Calculated properties

Compound, Symmetry, Theory, Remark, Magnetization M [μB/atom]
In2Fe, "Fddd, No. 70", hybrid DFT (HSE06), not the ground state, 0.92